lutetium sulfide (Lu$_2$S$_3$) (R$\bar{3}$) was studied in DFT (PBEsol), where its static dielectric constant ε$_0$ equals 15.3.